DFT results

Formula, Space group, Case, Theory, Remark, "Lowest resonant phonon-scattering frequency (sharp or broad, from the scattering phase shifts) [THz]"
4H-SiC, "P63mc, No. 186", "N_{i} defect, 4H, q = -1", r²SCAN + T-matrix, not checked against measurements; the defect's scattering is probably a little low; a charged defect's resonance can depend on the cell's size, 4.9